First-principles data

According to DFT-r2SCAN, wolframite-type TaScO$_{4}$ in #13 has an electron effective mass m$_{e}$* at 7° from a of 2.0 mₑ, a m$_{e}$* at 7° from the ab-plane normal of 2.3 mₑ and an electron effective mass along b of 3.0 mₑ.
At the r²SCAN+rVV10 level, GaBa$_{3}$Sb$_{3}$ in #62 shows an electron effective mass along b of 0.40 mₑ, an electron effective mass along the a axis of 0.47 mₑ and an effective mass of electrons along the crystallographic c axis of 2.8 mₑ.
At the r²SCAN+rVV10 level, C$_{10}$H$_{8}$O$_{4}$ in #2 shows an electron effective mass m$_{e}$* at 6° from a of 5.9 mₑ, an effective mass of electrons (19° from the normal to the a–c plane) of 11 mₑ and an effective mass m$_{n}$* for electrons 19° away from the c axis of 39 mₑ.
At the r²SCAN+rVV10 level, Bi$_{3}$Ba$_{4}$KO in #140 shows a conduction-band effective mass parallel to the ab plane of 0.55 mₑ and an effective mass of electrons along the crystallographic c axis of 4.0 mₑ.
At the r²SCAN+U level, MoNaF$_{4}$ in #14 shows an effective mass of electrons along the crystallographic c axis of 0.69 mₑ.
According to DFT-r2SCAN, AgTlSO$_{4}$ in #173 has a conduction-band effective mass parallel to the ab plane of 0.99 mₑ and an effective mass of electrons along the crystallographic c axis of 0.92 mₑ.
According to DFT-r2SCAN, OsAl2 in I4/mmm has a conduction-band effective mass parallel to the ab plane of 0.73 mₑ and an effective mass of electrons along the crystallographic c axis of 0.60 mₑ.
According to DFT-r2SCAN, KInS$_{2}$O$_{8}$ in #12 has an electron effective mass along b of 0.48 mₑ, an electron effective mass m$_{e}$* at 4° from a of 0.91 mₑ and a m$_{e}$* at 4° from the ab-plane normal of 1.4 mₑ.
At the r²SCAN+rVV10 level, TiYCsSe$_{4}$ in #11 shows an electron effective mass along b of 1.1 mₑ, an electron effective mass m$_{e}$* at 10° from a of 3.8 mₑ and a m$_{e}$* at 10° from the ab-plane normal of 12 mₑ.
At the DFT-r2SCAN level, KNa2Cl3 in P-3m1 shows a conduction-band effective mass parallel to the ab plane of 0.44 mₑ and an effective mass of electrons along the crystallographic c axis of 0.43 mₑ.
According to r²SCAN+U, AgZnCrF6 in P-31c has a conduction-band effective mass parallel to the ab plane of 0.65 mₑ and an effective mass of electrons along the crystallographic c axis of 0.66 mₑ.
At the r²SCAN+U+rVV10 level, MnMgRb$_{2}$Br$_{6}$ in #166 shows a conduction-band effective mass parallel to the ab plane of 0.39 mₑ and an effective mass of electrons along the crystallographic c axis of 1.6 mₑ.
According to DFT-r2SCAN, NpSc$_{2}$CuO$_{8}$ in #12 (remark: Its Cu is formally divalent, but has no moment here. Opposed spins weren't tried, and may lie lower and have a far wider gap, so this state and its values may be false) has an electron effective mass along b of 0.48 mₑ, a m$_{e}$* at 11° from the ab-plane normal of 1.6 mₑ and an electron effective mass m$_{e}$* at 11° from a of 4.1 mₑ.
According to r²SCAN+rVV10, Sr$_{2}$P$_{2}$S$_{6}$·10H$_{2}$O in #2 has an effective mass of electrons (6° from the normal to the a–c plane) of 0.40 mₑ, a m$_{e}$* at 6° from the ab-plane normal of 1.9 mₑ and an electron effective mass m$_{e}$* at 4° from a of 3.0 mₑ.
According to r²SCAN+rVV10, C10H10BrO5P in P-1 has a m$_{n}$* at 7° to the bc-plane normal of 3.5 mₑ and a m$_{e}$* at 9° from the ab-plane normal of 19 mₑ.
According to r²SCAN+U, PtMnTeO$_{6}$ in #163 has a conduction-band effective mass parallel to the ab plane of 1.4 mₑ and an effective mass of electrons along the crystallographic c axis of 2.2 mₑ.